DFT results

β-Ga2O3 [C2/m], vacancy of Ga, charge -2, spin 1/2, on the Ga site with 4 O at a mean 1.84 Å, about Cs symmetry, nucleus: O with 4 Ga at 1.87 to 2.10 Å, 2.72 Å from the atom with the most spin, mean of 2 alike
functional: DD-PBE0 on HSE06 geometries
remark: the state is in doubt
isotropic ¹⁷O HFCC: -4.40 MHz
anisotropic ¹⁷O hyperfine coupling constant b (A∥ = a + 2b): -4.81 MHz
CQ(¹⁷O): -2.33 MHz
integrated spin magnetization in the atom's Voronoi volume: 0.024 electrons

monoclinic indium gallium zinc oxide (InGaZnO4) [P2/m], F_i-F_i, with its cations ordered, in its lowest form at each charge
functional: r2SCAN
remark: not checked against measurements
lowest eigenvalue of the elastic dipole tensor in charge state -2, with the Fermi level at the VBM (positive for lattice expansion): 2.8 eV
middle principal elastic dipole moment at charge -2, Fermi level at VBM (sign convention: positive expands the crystal): 19.4 eV
P_max(q = -2, EF = E_VBM), largest eigenvalue of the elastic dipole tensor (positive = expansion): 27.7 eV

cubic aluminium (Al) [Fm-3m], randomly distributed B interstitials, 12.0 per 100 lattice sites
functional: PBEsol
d_min(B–B): 3.08 Å
shortest B–Al distance: 2.04 Å
d_min(Al–Al): 2.61 Å

amorphous Si36N22C28H54 (SiCN:H, [H] = 39 at.%), reaction Si-H + HCl → Si-Cl + H2 of one molecule with one Si-H bond, at one 1.49 Å bond picked for a low transition state, with the attacked Si bonded to 1 H, 1 N and 2 C, and the leaving H to 1 Si, before the molecule comes
functional: r2SCAN+rVV10
remark: the glass is a bond-switching model
Bader effective charge of the Si being attacked: 2.83 e
leaving H Bader charge: -0.68 e

gas-phase reaction InCl2(NEtMe) → InCl(NEtMe) + Cl
functional: ωB97M-V//PBE0-D3(BJ)
remark: not checked against measurements
bond dissociation enthalpy at 298 K: 368.9 kJ/mol
Gibbs free energy change of the reaction at 298 K and 1 bar: 322 kJ/mol
Gibbs free energy change of the reaction at 500 K and 1 bar: 290 kJ/mol
Gibbs free energy change of the reaction at 700 K and 1 bar: 258 kJ/mol

gaseous AlH(PH3)⁻, doublet, anion of: hydrido(phosphine)aluminium
functional: ωB97X-D3(BJ)
Al–H distance (center to ligand): 1.695 Å
r(Al-P): 2.473 Å
angle H-Al-P: 80 °

OH-terminated amorphous HfO2 (6.7 OH nm⁻²), reaction CH3S* + H* → MeSH at a full inhibitor layer of methanethiol (bound by MeSH + OH* → CH3S* + H2O; 3.3 per nm²), 1.19 nm² cell
functional: r2SCAN+rVV10
remark: an unconfirmed saddle; one patch of a glass that a learned potential made
Bader charge on the reacting O atom in the transition state: -1.27 e
Bader charge on the reacting H atom in the transition state: 0.26 e
Bader charge on the reacting S atom in the transition state: -0.33 e

F-transfer step from adsorbed PF3 to the Ru(0001) surface, PF3* → PF2* + F*
functional: rev-vdW-DF2
remark: this method missed its lab check
activation barrier relative to the adsorbed reactant: 0.91 eV
apparent activation barrier, referenced to the gas-phase reactant: -0.90 eV

SiGe (space group F-43m) doped with 3.7×10²⁰ cm⁻³ P occupying 1.56% of the Ge sublattice, ordered alloy, periodic array of neutral dopants, at the undoped r2SCAN lattice, no spin-orbit coupling
functional: LAK on r2SCAN geometries
remark: not checked against measurements
electron Fermi energy (EF − Ec) from the unperturbed host band structure at the same carrier concentration: 0.145 eV
Fermi-level DOS of the undoped crystal in the rigid-band approximation (RBA) at the same electron density n: 3.9e+21 per eV per cm³

H-occupied O vacancy in amorphous Ga-Zn oxide with Ga:Zn = 2:1, mean over 8 sites with 3 Ga around the site
functional: HSE06
remark: a learned potential made the glass; not checked against measurements
reaction energy of H2 gas with the vacancy to fill it, per H atom, charge 0 empty and +1 filled, Fermi level at the conduction band edge (CBM), negative if favorable: 0.29 eV
reaction energy of H2 gas with the vacancy to fill it, per H atom, charge +2 empty and +1 filled, Fermi level at the conduction band edge (CBM), negative if favorable: -0.91 eV

beta-trisilicon tetranitride, v_N-P_Si, charge -3, spin 1/2, on the N site with 3 Si at a mean 1.74 Å, about Cs symmetry, nucleus: N with 2 Si at 1.62 to 1.63 Å, 2.75 Å from the atom with the most spin
functional: r2SCAN on HSE06 geometries
remark: its atoms moved far from the named sites
e²Qq/h (¹⁴N): -1.26 MHz
integrated spin magnetization in the atom's Voronoi volume: 0.127 electrons

the 180° domain wall on (21-30) in wurtzite MgSe, an IDB* with a kink every 2½ cells, whose step moves those kinks
functional: r2SCAN
remark: not checked against measurements
domain wall formation energy (DWE): 86 mJ/m²
Ea for one-step motion of the whole domain wall, per unit area: 63.0 mJ/m²
polarization change from one side of the DW to the other: 100.4 μC/cm²

In-O bond breaking by HCl(aq) in In2O3 modeled as an In(OH)F(H2O)-OIn(OH)2(H2O) cluster, 3 further explicit waters, etchant at 1 mol/L, its parts already together, a path on which the metal first binds the new group
functional: ωB97M-V/SMD//B3LYP-D4
remark: this method missed its lab check; includes the metal's uptake of water; the metal may hold too few waters; forms with a further bridge, which can be much lower, were left out
electronic energy ΔE of the prereaction complex referenced to the free reactants: -170.9 kJ/mol
relative electronic energy of TS1 (In–Cl bond forming, separated reactants = 0): -126.9 kJ/mol
electronic energy of the intermediate (bond intact, new non-water ligand on the metal) relative to separated reactants: -188.5 kJ/mol
ΔE_elec of the In–O bond-breaking transition state TS2 vs. separated reactants: -137.9 kJ/mol
E_elec(PC) rel. to isolated reactants: -148.3 kJ/mol

amorphous Al2O3 with a surface OH density of 7.2 nm⁻², S atom (in a molecule with no bond to the surface; bonded to 2 C) of intact adsorbed thiophene, coverage 0.90 per nm²
functional: r2SCAN ΔSCF on r2SCAN+rVV10 geometries
remark: its lab check passed, but had no case like this; one small patch, and a learned potential made the glass; the surface is metastable, as it has a lower form; a bond of the surface opens
S 2p3/2 XPS binding energy referred to the vacuum level of the surface before adsorption and calibrated to a single measured peak: 169.14 eV

short-circuited TiN(111)/Al0.67Sc0.33N(0001)/TiN(111) capacitor with a wurtzite film and Ti-terminated electrodes, 8 cation planes thick, ordered alloy with zigzag chains of the rarer cation, rock-salt TiN strained to fit the film, abrupt single-domain model, with 2/3 N added for each outermost cation at its top interface, polarized toward the top interface
functional: RPBE on r2SCAN+rVV10 geometries
remark: not checked against measurements; the electrode is strained by up to 5.6%; includes any change in the interface's reconstruction
uncorrected N incorporation energy at the stoichiometric interface, referenced to N2 at 0 K: -1.98 eV per N added

isolated neutral Sb–Au diatomic system, lowest electronic state found, spin-unrestricted
functional: scalar-relativistic Hartree-Fock
remark: unlike r2SCAN's
net number of unpaired spins at a separation of 0.6 Å: 4

elementary step AlH3I* + TiI3* → TiHI3* + AlH2I* on Al-terminated Al3Ti(110)
functional: harmonic transition-state theory on RPBE//rev-vdW-DF2
log10 of the forward reaction rate per site in s⁻¹ at unit coverages and 200 °C: 9.8
log10 of the forward reaction rate per site in s⁻¹ at unit coverages and 300 °C: 10.3
log10 of the forward reaction rate per site in s⁻¹ at unit coverages and 400 °C: 10.6
base-10 logarithm of the per-site reverse rate constant in s⁻¹ at 300 °C and unit coverages: 7.4

Cu on the W site at the coincidence interface between tetragonal WSi2(110) and Ti-terminated TiN(111), one solute atom per 0.71 nm², matched at 4:9 surface cells, rotated by 0.2°, TiN strained by 1.2% and 0.4%
functional: r2SCAN
remark: this method missed its lab check; an idealized interface, with no sites tried inside the TiN; the conductor would break within itself first
Rice-Wang change in cleavage work per impurity atom (negative when embrittling), impurity left on the WSi2 side of the cleaved interface: -0.80 eV
change in work of separation per unit area, solute on the WSi2 fracture surface: -0.18 J/m²

Mn at the coincidence interface of Cu(111) with two sheets of graphene, one solute atom per 0.66 nm², matched at 12:13 surface cells, rotated by 16.1°, graphene strained by -1.5% and -1.5%
functional: r2SCAN+rVV10
remark: the same calculation in r2SCAN missed its lab check; an idealized interface, with no sites tried inside the graphene
Rice-Wang strengthening energy η per solute atom (η < 0 for embrittlement, solute on the graphene side after separation): 3.18 eV
change in the work of separation per area (solute on the graphene fracture surface): 0.77 J/m²

gas-phase reaction Sc(NH2)3 → Sc(NH2)2 + NH2
functional: a collision-limit estimate on r2SCAN-D4//PBE0-D3(BJ)
remark: not checked against measurements
upper limit of log10 k∞ (k∞ in s⁻¹) at 200 °C: -26.8
upper limit of log10 k∞ (k∞ in s⁻¹) at 300 °C: -18.9
upper limit of log10 k∞ (k∞ in s⁻¹) at 400 °C: -13.4

gaseous NO⁻, triplet, anion of: nitric oxide
functional: ωB97X-D3(BJ)
ZPE: 0.092 eV
vibrational wavenumber in the harmonic approximation: 1484 cm⁻¹

cubic nickel monoaluminide (NiAl) [Pm-3m], unsupported (111) film with a thickness of 0.74 nm, made, 9 atomic layers, both faces Al-terminated, with 7.1 Cl atoms/nm² adsorbed in an ordered layer on the top face, 300 K, current along [1-21]
functional: RPBE on rescaled r2SCAN geometries
remark: not checked against measurements
width-normalised Sharvin conductance GSh/W: 8.85 G₀/nm
ballistic conductance per unit area: 0.905 ×10¹⁵ S/m²
(G_bal/A)/(G_bal/A)_bulk: 0.892
electrical conductivity normalized to the bulk value for the same constant relaxation time: 0.789
G_bal/G_bal,clean along the same crystal direction: 0.900

amorphous 1:1:2 indium-gallium-zinc oxide, O atom (bonded to 2 Ga and 1 Zn; 3.54 Å from the defect) at interstitial H (charge -1; as H on metal; nearest metals Ga at 1.6 Å, Zn at 2.1 Å, Ga at 2.6 Å, Zn at 2.7 Å and Ga at 3.1 Å)
functional: HSE06 on r2SCAN geometries
remark: such values missed their lab check; a learned potential made the glass; usually not the lowest form at this charge
NQCC C_Q for ¹⁷O: 4.91 MHz

reaction CH2C(CH2)C(CH)CH* → CH2C(CH2)CCH* + CH* on Ru/Si-terminated CsCl-type RuSi(110)
functional: rev-vdW-DF2
remark: the surface itself rearranges
stretched C–C distance of the dissociating bond in the transition state: 1.95 Å
ν_imag of the transition state (magnitude, slab frozen): 468 cm⁻¹
q_ads(TS), net Bader charge: -2.46 e
zero-point energy contribution to the forward activation barrier: -0.06 eV

gaseous AsEt2, name: diethylarsenic
functional: ωB97X-D3(BJ)
As–C distance (center to ligand): 1.963 Å
C–As–C angle: 96 °

Sc-doped m-Hf0.5Zr0.5O2 (P21/c), 6.25 cat% Sc, with 1.56% compensating O vacancies, clamped to the polar phase's (001) plane at -3% biaxial strain, in its own lowest orientation, one quasi-random Hf15Zr15Sc2O63 cell
functional: LDA
remark: not checked against measurements
min(apc, bpc, cpc): 4.846 Å
intermediate-length cell edge in the pseudocubic setting: 5.031 Å
longest edge of the pseudocubic cell: 5.354 Å

AlI4(a) → AlI3(a) + I(a) on Al3Sc(111)-Al/Sc
functional: optB88-vdW//rev-vdW-DF2
remark: the same calculation in rev-vdW-DF2 missed its lab check; further bonds break past the saddle
activation barrier relative to the adsorbed reactant: 0.25 eV

CCCC(C)O_ads → CCCCC_ads + O_ads on aluminum-terminated theta-phase CuAl2(001)
functional: RPBE//rev-vdW-DF2
remark: the surface itself rearranges
activation barrier relative to the adsorbed reactant: 0.77 eV

ionizing collision of an electron with a free SiCl2(OSiH3) molecule producing SiCl(OSiH3) + Cl⁺ + 2e
functional: ωB97M-V//ωB97X-D3(BJ)
remark: not checked against measurements
thermodynamic threshold energy at 0 K: 15.62 eV

polar dissociation of an isolated Al(CF3)Cl molecule to Al(CF3)⁺ and Cl⁻ by electron impact
functional: CCSD(T)//ωB97X-D3(BJ)
remark: not checked against measurements
thermodynamic threshold energy at 0 K: 8.61 eV

isolated Au adatom on the bare GaN(10-10) surface
functional: HSE06//r2SCAN+rVV10
remark: the same calculation in r2SCAN+rVV10 missed its lab check on barriers
hopping diffusion barrier E_hop along the lowest-barrier direction: 0.421 eV
hopping barrier in the direction with the second-lowest diffusion barrier: 0.641 eV

formation of MoO2(N(CH3)2)F and SiH3F from MoO2F2 and SiH3N(CH3)2 in the gas phase
functional: PBE0-D3(BJ)//ωB97X-D3(BJ)
remark: not checked against measurements
ΔHr(T = 298 K): -63.3 kJ/mol